DFT results

| Crystal | Symmetry | Case | Method | Remark | Result |
|---|---|---|---|---|---|
| zinc-blende ZnTe | - | Sb substitutional on Zn, charge-state-specific ground-state geometry | r2SCAN | one charge would lose its carrier to a band; not checked against measurements | (2+/+) thermodynamic transition level above the valence band edge -0.16 eV; pressure coefficient of ε(+2/+1) − EV -14 meV/GPa; d[EC − ε(+2/+1)]/dP 115 meV/GPa |
| Ga7AlAs8 | F-43m | P on Ga's site, an ordered alloy, on the 4a site with 4 As neighbours at a mean 2.46 Å | r²SCAN with HSE06 band edges | spin-orbit coupling matters here, and is left out | (2+/+) thermodynamic transition level above the valence band edge 0.60 eV; (2+/+) thermodynamic transition level below the conduction band edge 0.89 eV; (+/0) thermodynamic transition level above the valence band edge 0.97 eV; (+/0) thermodynamic transition level below the conduction band edge 0.52 eV |
| C (carbon) | Fd3̄m, cubic | Li substitutional, μ_tot(q = -2) = 1 μB, μ_tot(q = -3) = 0 μB | HSE06 | an unsure charge correction | (2-/3-) thermodynamic transition level above the valence band edge 4.31 eV; (2-/3-) thermodynamic transition level below the conduction band edge 0.99 eV |
| zinc-blende cadmium sulfide | - | Ba substitutional on Cd | HSE06 | a charge may not be stable | (2+/0) thermodynamic transition level above the valence band edge 0.06 eV; (2+/0) thermodynamic transition level below the conduction band edge 2.04 eV |
| bixbyite indium oxide | Ia3̄, cubic | Tc substitutional on In, In site type: 6 × O at mean 2.18 Å, spin polarization 2 μB at q = +2 and 3 μB at q = +1, metastable minimum used for q = +2 | DD-r²SCAN | - | (2+/+) thermodynamic transition level above the valence band edge 1.11 eV; (2+/+) thermodynamic transition level below the conduction band edge 2.41 eV |
| zircon (ZrSiO₄) | - | Pt substitutional on Si | r²SCAN with HSE06 band edges | spin-orbit coupling matters here, and is left out; less sure for a partly filled d or f shell; the host's gap may be too narrow | (2+/+) thermodynamic transition level above the valence band edge 0.77 eV; (2+/+) thermodynamic transition level below the conduction band edge 5.68 eV; (+/0) thermodynamic transition level above the valence band edge 1.81 eV; (+/0) thermodynamic transition level below the conduction band edge 4.64 eV; (0/-) thermodynamic transition level above the valence band edge 3.15 eV; (0/-) thermodynamic transition level below the conduction band edge 3.30 eV |
| Al₇BN₈ | Cm, monoclinic | Ir substitutional on Al, atomically ordered alloy, substitution at the 4b Wyckoff site, 4 neighbouring N atoms, average site–N distance 1.90 Å | DD-RSH-CAM | spin-orbit coupling matters here, and is left out; less sure for a partly filled d or f shell | (3-/4-) thermodynamic transition level above the valence band edge 5.01 eV; (3-/4-) thermodynamic transition level below the conduction band edge 0.89 eV |
| stibnite (antimony trisulfide) | - | interstitial P atom | DD-RSH-CAM | a lower state may be missing; an unsure finite-size correction; this method missed its lab check | (5+/3+) thermodynamic transition level above the valence band edge 0.66 eV; (5+/3+) thermodynamic transition level below the conduction band edge 1.15 eV |